Calculated properties

Compound, Case, Theory, Remark, Result
elementary step AlH(CH3)F* → AlHF* + CH3* on RuAl(110) with mixed Al/Ru termination, -, r2SCAN+rVV10//rev-vdW-DF2, "the same calculation in rev-vdW-DF2 missed its lab check; only an estimate, as no saddle converged; the slab's lower magnetic state isn't used", "E_TS − E_IS, with the adsorbed reactant as initial state 0.04 eV; TS energy vs. gas-phase reactant -3.08 eV"
"CH3CH2I* → C2H5* + I* step on rhodium(111) carrying 2.5 preadsorbed N,N'-dimethylacetamidinate (Me-amd) ligands per nm²", "1.57 nm² cell, Me-amd: N,N'-dimethylacetamidinate", rev-vdW-DF2, this method missed its lab check on clean surfaces' barriers, "E_TS − E_IS, with the adsorbed reactant as initial state 0.37 eV; E_TS − E(separately adsorbed products) 1.87 eV"
decomposition of surface-bound MoO2I2 to surface-bound MoOI2 and O on Mo(110) with 14.3 coadsorbed Zn atoms per nm², in-plane cell area 1.12 nm², r2SCAN+rVV10//rev-vdW-DF2, the same calculation in rev-vdW-DF2 missed its lab check on clean surfaces' barriers; an adsorbed state may be short-lived; it may split as it lands; DFT didn't follow the whole path, "E_TS − E_IS, with the adsorbed reactant as initial state 1.20 eV"
reaction Ni(tmeda)Cl* → Ni(tmeda)* + Cl* on Ni/Si-terminated NiSi(010) (axes b < a < c), tmeda: tetramethylethylenediamine, rev-vdW-DF2, "this method missed its lab check; only an estimate, as no saddle converged", "E_TS − E_IS, with the adsorbed reactant as initial state 0.23 eV"
the reaction CHC(O)CCHCO* → CHCC(CH)O* + CO* on Ir(100), -, optB88-vdW//rev-vdW-DF2, the same calculation in rev-vdW-DF2 missed its lab check, "E_TS − E_IS, with the adsorbed reactant as initial state 0.26 eV"
"loss of one Cl atom from adsorbed SiCl2F2 to the Co/Si-terminated CoSi2(110) surface, leaving SiClF2* and Cl*", -, r2SCAN+rVV10//rev-vdW-DF2, the same calculation in rev-vdW-DF2 missed its lab check, "E_TS − E_IS, with the adsorbed reactant as initial state 0.52 eV; TS energy vs. gas-phase reactant 0.10 eV"
the reaction Ru(EtCp)2* → Ru(EtCp)* + (EtCp)* on Ru(10-15) precovered with 5.9 NH per nm², 1.69 nm² cell, optB88-vdW//rev-vdW-DF2, "the same calculation in rev-vdW-DF2 missed its lab check on clean surfaces' barriers; the layer rearranges into a higher form than its reference, and a lower one may exist; an adsorbate's ring lies on the surface, and has nearly left its metal; an adsorbed state may be short-lived; the barrier may be too high, as the path starts above the reactants' lowest state; the search may have missed a lower arrangement of the layer", "E_TS − E_IS, with the adsorbed reactant as initial state 0.35 eV"
"cleavage of cyclo[CH(SiCl2)CHCHCHCH]* to cyclo[CH(SiCl)CHCHCHCH]* + Cl* on HfSi(210), Si termination, with axis lengths b < c < a", -, RPBE//rev-vdW-DF2, -, "E_TS − E_IS, with the adsorbed reactant as initial state 0.04 eV"
reaction ScCp3* → ScCp2* + (Cp)* on Al/Sc-terminated Al3Sc(111) precovered with 2.5 CH3CH(CH2)CH3 per nm², in-plane cell area 2.03 nm², RPBE//rev-vdW-DF2, "the barrier may be too high, as the path starts above the reactants' lowest state; only an estimate, as no saddle converged; the reactant is unbound in this method, so this means little", "E_TS − E_IS, with the adsorbed reactant as initial state 1.30 eV"
splitting of chemisorbed CH3C(CH2)N into adsorbed CH2C(CH2)N and a hydrogen adatom on Al-terminated NiAl(100), -, rev-vdW-DF2, this method missed its lab check, "E_TS − E_IS, with the adsorbed reactant as initial state 0.88 eV"
"loss of one H atom from adsorbed CH3CH to the Hf/N-terminated HfN(100) surface, leaving CH2CH* and H*", -, RPBE//rev-vdW-DF2, -, "E_TS − E_IS, with the adsorbed reactant as initial state 0.71 eV"
elementary step CH3OH* + * → CH3* + OH* on Si-terminated Mo5Si3(110), -, r2SCAN+rVV10//rev-vdW-DF2, the same calculation in rev-vdW-DF2 missed its lab check; a structure isn't fully relaxed, "E_TS − E_IS, with the adsorbed reactant as initial state 0.90 eV; TS energy vs. gas-phase reactant 0.12 eV"
"loss of a C atom from CNH* to the Pt(111) surface, leaving NH* + C*", -, RPBE//rev-vdW-DF2, the saddle has no imaginary mode on a rigid slab; a much lower path may exist, "E_TS − E_IS, with the adsorbed reactant as initial state 2.42 eV"
the reaction SiHBr3* → SiBr3* + H* on Si/Ti-terminated C54-TiSi2(131) (axes a < b < c), -, r2SCAN+rVV10//rev-vdW-DF2, the same calculation in rev-vdW-DF2 missed its lab check; it probably has a faster way to split, "E_TS − E_IS, with the adsorbed reactant as initial state 0.11 eV; TS energy vs. gas-phase reactant -1.10 eV"
splitting of chemisorbed AlI2 into adsorbed AlI and an iodine adatom on Al-terminated Ni2Al3(10-11), -, RPBE//rev-vdW-DF2, -, "E_TS − E_IS, with the adsorbed reactant as initial state 0.14 eV"
decomposition of SiH2I2* to SiH2I* + I* over silicon-terminated tetragonal MoSi2(112) with preadsorbed fluorine (14.5 atoms/nm²), in-plane cell area 1.24 nm², RPBE//rev-vdW-DF2, "the surface itself rearranges; an adsorbed state may be short-lived; the layer has a lower arrangement that the search missed; the layer rearranges into a higher form than its reference, and a lower one may exist; may include a further rebuilding of the surface; only an estimate, as no saddle converged; the reactant is unbound in this method, so this means little", "E_TS − E_IS, with the adsorbed reactant as initial state 5.65 eV"
cleavage of Si2Cl6* into SiCl2SiCl3* + Cl* on a TaSi2(10-12) slab terminated by Si and pre-covered by 6.5 CH3O per nm², in-plane cell area 1.53 nm², r2SCAN+rVV10//rev-vdW-DF2, "the same calculation in rev-vdW-DF2 missed its lab check on clean surfaces' barriers; the surface itself rearranges; the barrier may be too low, as DFT didn't follow the whole path", "E_TS − E_IS, with the adsorbed reactant as initial state 1.48 eV; TS energy vs. gas-phase reactant 1.07 eV"
the reaction Al(CH3)2Cl* → Al(CH3)Cl* + CH3* on Al/Ir-terminated IrAl(110) precovered with 9.8 F per nm², 1.02 nm² cell, r2SCAN+rVV10//rev-vdW-DF2, "the same calculation in rev-vdW-DF2 missed its lab check on clean surfaces' barriers; the surface itself rearranges; the layer rearranges into a higher form than its reference, and a lower one may exist; an adsorbed state may be short-lived; it may split as it lands; the layer has a lower arrangement that the search missed; the barrier may be too high, as the path starts above the reactants' lowest state; the saddle has no imaginary mode on a rigid slab; the search may have missed a lower arrangement of the layer; may include a further rebuilding of the surface; an earlier saddle may be higher; further bonds break past the saddle", "E_TS − E_IS, with the adsorbed reactant as initial state 0.51 eV"
the reaction AlH(CH3)Cl* → AlHCl* + CH3* on Al/Cu-terminated η2-CuAl(001) (axes b < c < a), -, rev-vdW-DF2, this method missed its lab check, "E_TS − E_IS, with the adsorbed reactant as initial state 0.74 eV; TS energy vs. gas-phase reactant -1.32 eV"
the reaction Rh(CH2CHCH2)(CO)2* → Rh(CO)2* + CH2CHCH2* on Al/Rh-terminated RhAl(110) precovered with 4.0 C2H5 per nm², 1.01 nm² cell, RPBE//rev-vdW-DF2, "the layer rearranges into a higher form than its reference, and a lower one may exist; DFT didn't follow the whole path; the reactant is unbound in this method, so this means little", "E_TS − E_IS, with the adsorbed reactant as initial state 1.54 eV"
"CuCl* → Cu* + Cl*, θ-CuAl2(001), Al-terminated, 6.2 C2H5·nm⁻² pre-adsorbed", in-plane cell area 1.46 nm², optB88-vdW//rev-vdW-DF2, the same calculation in rev-vdW-DF2 missed its lab check on clean surfaces' barriers; the surface itself rearranges; the layer has a lower arrangement that the search missed, "E_TS − E_IS, with the adsorbed reactant as initial state 0.53 eV"
"SiH2I2* → SiHI2* + H* step on PtSi(011) with Si termination, axes b < a < c, and 17.7 Pt per nm² preadsorbed", in-plane cell area 1.58 nm², optB88-vdW//rev-vdW-DF2, the same calculation in rev-vdW-DF2 missed its lab check on clean surfaces' barriers; an adsorbed state may be short-lived; it may split as it lands; the saddle is mainly another motion than the bond's breaking, "E_TS − E_IS, with the adsorbed reactant as initial state 0.03 eV"
the reaction C2H6* → 2 CH3* on W(110), -, RPBE//rev-vdW-DF2, "only an estimate, as no saddle converged; the reactant is unbound in this method, so this means little", "E_TS − E_IS, with the adsorbed reactant as initial state 1.49 eV"
"loss of one I atom from adsorbed SiI3N(CH3)2 to the Si/Ti-terminated Ti5Si3(0001) surface, leaving SiI2N(CH3)2* and I*", -, optB88-vdW//rev-vdW-DF2, the same calculation in rev-vdW-DF2 missed its lab check; the program warned about an electronic state; it probably has a faster way to split; the saddle is mainly another motion than the bond's breaking, "E_TS − E_IS, with the adsorbed reactant as initial state 0.05 eV; TS energy vs. gas-phase reactant -1.99 eV"
reaction TiCpCl3* → TiCl3* + (Cp)* on Al-terminated γ-TiAl(110) precovered with 19.0 Ti per nm², in-plane cell area 1.37 nm², optB88-vdW//rev-vdW-DF2, "the same calculation in rev-vdW-DF2 missed its lab check on clean surfaces' barriers; the surface itself rearranges; the layer rearranges into a lower form than its reference; an adsorbed state may be short-lived; it may split as it lands; the barrier may be far too high, as the path may not begin at the reactant's lowest pose; the path may rise further; only an estimate, as no saddle converged", "E_TS − E_IS, with the adsorbed reactant as initial state 0.75 eV"
the reaction SiClN(CH3)2* → SiN(CH3)2* + Cl* on Sc/Si-terminated ScSi(010) (axes c < a < b), -, optB88-vdW//rev-vdW-DF2, the same calculation in rev-vdW-DF2 missed its lab check; the saddle is mainly another motion than the bond's breaking, "E_TS − E_IS, with the adsorbed reactant as initial state 0.02 eV"
Si3H8* ⟶ SiH3SiH2* + SiH3* on Co/Si-terminated CoSi(100) with a CH2CHCH2 areal density of 3.4 per nm², in-plane cell area 1.17 nm², rev-vdW-DF2, "this method missed its lab check on clean surfaces' barriers; the layer rearranges into a higher form than its reference, and a lower one may exist; it may split as it lands; the barrier may be far too high, as the path may not begin at the reactant's lowest pose; a lower path, on which other bonds change too, may exist", "E_TS − E_IS, with the adsorbed reactant as initial state 2.32 eV"
Al(C2H5)3* → Al(C2H5)2* + C2H5* step on a mixed Al/Co-terminated CoAl(110) slab carrying 4.4 co-adsorbed C2H5 per nm² beforehand, in-plane cell area 0.91 nm², r2SCAN+rVV10//rev-vdW-DF2, "the same calculation in rev-vdW-DF2 missed its lab check on clean surfaces' barriers; an adsorbed state may be short-lived; it may split as it lands; the layer rearranges into a higher form than its reference, and a lower one may exist; getting through the layer probably has a higher barrier; the slab's lower magnetic state isn't used", "E_TS − E_IS, with the adsorbed reactant as initial state 0.48 eV"
the reaction Ta(N(CH3)2)4(NH3)* → Ta(N(CH3)2)4(NH2)* + H* on N-terminated ε-TaN(10-11), -, r2SCAN+rVV10//rev-vdW-DF2, the same calculation in rev-vdW-DF2 missed its lab check, "E_TS − E_IS, with the adsorbed reactant as initial state 0.48 eV"
reaction Ni(Me-amd)2* → Ni(Me-amd)* + Me-amd* on Ni(111), "Me-amd: N,N'-dimethylacetamidinate", RPBE//rev-vdW-DF2, "the barrier may be too low, as DFT didn't follow the whole path; the reactant is unbound in this method, so this means little", "E_TS − E_IS, with the adsorbed reactant as initial state 0.32 eV"
surface reaction (CH3)3CNH2_ads → CH3C(CH2)(CH3)NH2_ads + H_ads on single-crystal Co(0001), -, rev-vdW-DF2, this method missed its lab check, "E_TS − E_IS, with the adsorbed reactant as initial state 0.83 eV; TS energy vs. gas-phase reactant -0.30 eV"
"elementary step Si3H8(ads) → SiH3SiHSiH3(ads) + H(ads) on PF3-precovered (2.9 nm⁻²) δ-Ni2Si(100) with Ni termination, indexed in the b < a < c setting", in-plane cell area 1.05 nm², RPBE//rev-vdW-DF2, "the layer rearranges into a higher form than its reference, and a lower one may exist; an adsorbate has partly split; it may split as it lands", "E_TS − E_IS, with the adsorbed reactant as initial state 0.10 eV"